With r2SCAN, we obtain for ZrMnAl (Amm2) (remark: the magnetic order is undecided) a maximum local moment m_max of 3.46 μB, a μ0M of 0.26 T, a magnitude of the spin polarisation P at the Fermi energy of 1 % and a ferromagnetic stabilization energy relative to the lowest competing magnetic order of -11 meV per magnetic atom. With HSE06, we obtain for Eu2MgH6 (P-3m1) a theoretical band gap of 1.7 eV.